## Hf3GeO8 (I-42m)
a photodiode's simulation (drift-diffusion, with HSE06's gap and AMSET on r²SCAN's bands) results
QE at 193 nm: 0.00 %

## zircon-type ScAsO4 (I41/amd), wavelength: 193, thickness: 1000, diameter: 30, bias: 2, gap: G0W0, bands: semilocal
a photodiode's simulation (drift-diffusion, with G0W0's gap and AMSET on r²SCAN's bands) results
QE at 193 nm: 0.00 %
bandwidth-efficiency product: 0.00 GHz